{"formula": "CuAgC8N6", "sg": "Cm", "xc": "HSE06+D3", "energy of mixing ΔE_mix (reference states: AgC4N3 and CuC4N3, both in space group Ima2) [meV per atom]": -1.160}